Calculated properties

crystal & space group & functional & permittivity at 633 nm (ε1) & permittivity at 633 nm (ε2) \\
\hline
Sr2ScPd4Sb3 & P-4m2 & DFT-r2SCAN & 0.18 & 10 \\
La2FeZnN & P4/mmm, #123 & DFT-r2SCAN & -3.8 & 13 \\
NbFe4Pd & F-43m, #216 & DFT-r2SCAN & -0.69 & 27 \\
La2Au3Ga5 & Ibam, #72 & DFT-r2SCAN & -1.4 & 19 \\
D019 Fe3Ga & - & DFT-r2SCAN & -3.4 & 24 \\
NbWMo2 & F-43m, #216 & DFT-r2SCAN & -2.8 & 26 \\
LiNdGe2 & Pnma, #62 & DFT-r2SCAN & 9.9 & 16 \\
Bi5Rh2O12 & C2/m, #12 & DFT-r2SCAN & 4.8 & 1.9 \\
AgAu5 & Cm, #8 & DFT-r2SCAN & -11 & 2.9 \\
Cu2TiSb & P4/mmm & DFT-r2SCAN & 4.6 & 18 \\
La3MgPt & C2/m & DFT-r2SCAN & -11 & 18 \\
Nb3B2S & P63/mmc, #194 & DFT-r2SCAN & 2.2 & 20 \\
ThBeSn & P63/mmc & DFT-r2SCAN & 0.84 & 16 \\
CaRh3Zn2 & P6/mmm, #191 & DFT-r2SCAN & -16 & 21 \\
Mg2NbPt3 & P4/mmm, #123 & DFT-r2SCAN & -11 & 19 \\
Mg3Cu7Zn2 & R-3m, #166 & DFT-r2SCAN & -16 & 8.5 \\